First-principles data

When Lu₂ScF₉ [R3̄] is calculated with hybrid DFT (HSE06) (remark: doubtful: it includes the strain energy of another functional's geometry), the excess enthalpy over a mechanical mixture of P3̄m1 LuF₃ and P3̄m1 ScF₃ is 4.671 meV per atom.